Computed values

r²SCAN shifted to the HSE06 gap run on CaTi4(AsO4)6 (space group R-3) finished: refractive index n (λ → ∞) = 1.86, clamped-ion dielectric permittivity ε(∞) = 3.46, refractive index at 589 nm = 1.90, long-wavelength birefringence = 0.007, refractive-index anisotropy at 589 nm = 0.008, Abbe coefficient = 27
r2SCAN meta-GGA run on La2YAl3 (space group #65) finished: Y–Al nearest-neighbor distance = 3.10 angstrom, La–Al nearest-neighbor distance = 3.17 angstrom
r2SCAN meta-GGA run on VRhAs (space group #62) finished: bulk-to-shear modulus ratio = 1.96, compressional wave velocity = 5.77 km s⁻¹, transverse elastic wave velocity vt = 3.18 km s⁻¹, vm = 3.54 km s⁻¹, Debye temperature = 431 K, minimum lattice contribution to the thermal conductivity = 1.1 W/mK
r2SCAN meta-GGA run on Sc6Ag3Zn (space group #11) finished: average Bader charge of Sc = 1.34 e, average Bader charge of Ag = -1.99 e, average Bader charge of Zn = -2.09 e
r²SCAN+U run on Li2MnBr4 (space group #65) finished: E(VB) − E(VB−1) in the spin channel of the valence-band maximum = 0.03 eV
r²SCAN shifted to the HSE06 gap run on K3YTa2O8 (space group #164) finished: direct absorption onset at α = 1 μm⁻¹ = 6.15 eV, calculated blueshift of the absorption onset from the bandgap = 0.29 eV, direct absorption onset at α = 10 μm⁻¹ = 6.70 eV, direct-transition absorption coefficient α(589 nm) = 0.00 per μm, ideal PCE at 0.5 μm absorber thickness (direct transitions only) = 0.0 %
r²SCAN+U+rVV10 run on Mg5VI12 (space group #12) finished: V–I nearest-neighbor distance = 2.87 angstrom, Mg–I nearest-neighbor distance = 2.92 angstrom
HSE06 hybrid DFT run on Y4PNS2 (space group P2/m) finished: calculated VBM–CBM gap = 0.00 eV
r2SCAN meta-GGA run on LaPtGe3 (space group I4mm) (remark: metallic, and in good metals electrons carry most of the heat) finished: κel at room temperature from the Wiedemann–Franz relation = 37 W/mK, bulk-to-shear modulus ratio = 2.45, compressional wave velocity = 4.23 km s⁻¹, transverse elastic wave velocity vt = 2.18 km s⁻¹, vm = 2.44 km s⁻¹, Debye temperature = 266 K, minimum lattice contribution to the thermal conductivity = 0.64 W/mK
r2SCAN meta-GGA run on SrInAlF6 (space group P312) finished: ΔE_hull = 128 meV atom⁻¹, atomisation energy per atom = 4.89 eV per atom, mass per unit volume = 3.58 g cm⁻³
r2SCAN meta-GGA run on Sr3Ce2ThN6 (space group #12) finished: valence-band separation Ev1 − Ev2 = 0.00 eV
HSE06 hybrid DFT run on K4La3BiS8 (space group #166) finished: calculated Eg (with SOC) = 2.94 eV
r2SCAN meta-GGA run on AgCoSe4 (space group #10) finished: ρλ product along the least favorable axis = 239 ×10⁻¹⁶ Ω m²
r2SCAN meta-GGA run on Y3Mg3RhCu2 (space group #189) finished: real part of the dielectric function at 633 nm = -8.3, imaginary part of the relative permittivity at 633 nm = 14
r²SCAN+rVV10 run on In(TeO3)F (space group P21/c) finished: calculated change in the smallest direct energy gap per unit volumetric strain = 0.43 eV, modulus of hydrostatic compression = 31.7 GPa
r2SCAN meta-GGA run on ZrTaMn4 (space group #160) finished: N(EF) with SOC = 0.64 per eV per atom, atomisation energy per atom including spin-orbit effects = 4.40 eV per atom
r²SCAN+rVV10 run on Ba5Sb3 (space group #193) finished: elastic tensor component C11 = 67.6 GPa, elastic tensor component C12 = 20.5 GPa, elastic tensor component C13 = 15.6 GPa, elastic tensor component C33 = 34.7 GPa, elastic tensor component C44 = 8.9 GPa
r2SCAN meta-GGA run on YZrIr2Ga4 (space group #38) finished: N(EF) with SOC = 0.57 per eV per atom
r2SCAN meta-GGA run on Ag2Au5Al2 (space group #12) finished: elastic tensor component C11 = 142 GPa, elastic tensor component C12 = 101 GPa, elastic tensor component C13 = 97.5 GPa, elastic tensor component C22 = 178 GPa, elastic tensor component C23 = 98.5 GPa, elastic tensor component C33 = 162 GPa
r2SCAN meta-GGA run on LaMnCuGe2 (space group #119) finished: interband imaginary permittivity ε″ at 0.5 eV = 12, interband imaginary permittivity ε″ at 0.75 eV = 20, interband imaginary permittivity ε″ at 1 eV = 26, interband imaginary permittivity ε″ at 1.25 eV = 24, interband imaginary permittivity ε″ at 1.5 eV = 19, interband imaginary permittivity ε″ at 2 eV = 19
r2SCAN meta-GGA run on SrLa2Si2 (space group P4/mbm) finished: shortest Si–Si bond length = 2.41 angstrom, La–Si nearest-neighbor distance = 3.26 angstrom, Sr–Si nearest-neighbor distance = 3.26 angstrom
r²SCAN+rVV10 run on Ba2ZnBiAs (space group #36) finished: Zn–As nearest-neighbor distance = 2.64 angstrom, Zn–Bi nearest-neighbor distance = 2.99 angstrom, Ba–As nearest-neighbor distance = 3.19 angstrom
r2SCAN meta-GGA run on Ta3Rh2Ir (space group #123) finished: DOS at EF = 0.71 per eV per atom
r2SCAN meta-GGA run on MgZn2WN4 (space group #121) finished: elastic tensor component C11 = 220 GPa, elastic tensor component C12 = 119 GPa, elastic tensor component C13 = 123 GPa, elastic tensor component C33 = 196 GPa, elastic tensor component C44 = 88.5 GPa, elastic tensor component C66 = 92.2 GPa